gaseous Sn(NMe2)2⁻, doublet, anion of: bis(dimethylamido)tin / ωB97X-D3(BJ) / r(Sn-N) (center to ligand): 2.128 angstrom / N-Sn-N bond angle: 91 °
gaseous Sn(acnac)2, acnac: 4-methylamino-3-penten-2-onato / PBE0-D3(BJ) / d_Sn-N (central atom-ligand bond): 2.227 angstrom / d_Sn-O (central atom-ligand bond): 2.263 angstrom / IAO atomic charge at the Sn center: 0.83 e / Bader partial charge on the Sn centre: 1.35 e
gaseous Sn(NCO)4, name: tetrakis(isocyanato)tin / ωB97X-D3(BJ) / r(Sn-N) (center to ligand): 1.973 angstrom / smallest ∠(N–Sn–N): 109 ° / widest N–Sn–N angle: 110 °
gaseous Sn(NMe2)2(OiPr)2 / PBE0-D3(BJ) / d_Sn-N (central atom-ligand bond): 1.999 angstrom / d_Sn-O (central atom-ligand bond): 1.966 angstrom / IAO atomic charge at the Sn center: 1.61 e / Bader partial charge on the Sn centre: 2.30 e
gaseous Sn(NEtMe)⁺, singlet, cation of: (ethylmethylamido)tin / ωB97X-D3(BJ) / Sn-N internuclear distance: 1.960 angstrom
gaseous Sn(NEtMe)⁻, triplet, anion of: (ethylmethylamido)tin / ωB97X-D3(BJ) / Sn-N internuclear distance: 2.152 angstrom
SnCl4 + N2H4 → Sn(NH2NH)Cl3 + HCl (gas-phase protonolysis) / ωB97X-D3(BJ) / distance between the newly bonded Sn and N atoms in the first product: 1.99 angstrom / Mayer bond order of the new Sn-N bond in the first product: 1.05 / Hirshfeld partial charge on the Sn atom of the first product: 0.59 e / H-Cl bond length in the second product (bond formed by the reaction): 1.28 angstrom / Mayer bond order of the new H-Cl bond in the second product: 0.99
gaseous Sn(NH2)2 / PBE0-D3(BJ) / d_Sn-N (central atom-ligand bond): 2.021 angstrom / IAO atomic charge at the Sn center: 0.75 e / Bader partial charge on the Sn centre: 1.15 e
the gas-phase ligand exchange Sn(N(CH3)2)4 + AlH3 → SnH(N(CH3)2)3 + AlH2(N(CH3)2) / ωB97X-D3(BJ) / Sn–N interatomic distance for the bond that reacts in the first reactant: 2.01 angstrom / Mayer bond order in reactant 1 of the Sn–N bond involved in the reaction: 0.87 / Sn partial charge in the first reactant (Hirshfeld scheme): 0.66 e / R_Al–H (reacting bond in reactant 2): 1.59 angstrom / BO_Mayer(Al–H) of the reacting bond in reactant 2: 0.95 / Hirshfeld atomic charge q(Al) in the second reactant: 0.49 e
first transition state in the aqueous cleavage of the Sn-N bond of Sn(OH)3-NHSn(OH)3 (a cluster model of the oxidised surface of a nitride of Sn) by H3PO4, 3 further explicit waters, etchant at 1 mol/L, a path on which the metal first binds the new group; at this point: Sn-O forms / B3LYP-D4/C-PCM / Sn–N distance to the leaving group: 2.129 angstrom / modulus of the imaginary frequency ωi: 61 cm-1 / forming Sn–O bond distance: 2.713 angstrom / bond angle between the attacking and departing groups: 74 °
SnCl2 + N2H4 → Sn(NH2NH)Cl + HCl (gas-phase protonolysis) / ωB97X-D3(BJ) / distance between the newly bonded Sn and N atoms in the first product: 2.00 angstrom / Mayer bond order of the new Sn-N bond in the first product: 1.06 / Hirshfeld partial charge on the Sn atom of the first product: 0.43 e / H-Cl bond length in the second product (bond formed by the reaction): 1.28 angstrom / Mayer bond order of the new H-Cl bond in the second product: 0.99
gaseous Sn(NMe2)(OH)3 / PBE0-D3(BJ) / d_Sn-N (central atom-ligand bond): 1.993 angstrom / d_Sn-O (central atom-ligand bond): 1.957 angstrom / IAO atomic charge at the Sn center: 1.78 e / Bader partial charge on the Sn centre: 2.39 e
gaseous Sn(NMe2)3 / PBE0-D3(BJ) / d_Sn-N (central atom-ligand bond): 2.069 angstrom / IAO atomic charge at the Sn center: 0.90 e / Bader partial charge on the Sn centre: 1.41 e
the transition state in the aqueous cleavage of the Sn-N bond of Sn(OH)3-NHSn(OH)3 (a cluster model of the oxidised surface of a nitride of Sn) by OH⁻, 3 further explicit waters, etchant at 1 mol/L, hydrolysis; at this point: Sn-N breaks / B3LYP-D4/C-PCM / Sn–N distance to the leaving group: 3.363 angstrom / modulus of the imaginary frequency ωi: 85 cm-1